We ran r2SCAN meta-GGA on Cr impurity in Pd2Si in P-62m, #189 (Δμi ≤ 0 and vacancy E_f ≥ 0 as the only bounds on the rich limits, no limits from other compounds) (remark: this method missed its lab check) and found that its Q (V_Pd mechanism, equilibrium, Pd-rich, from the most stable site) is 3.54 eV and its equilibrium activation energy Q for diffusion via Pd vacancies in the Si-rich limit, measured from its lowest-energy site is 1.59 eV.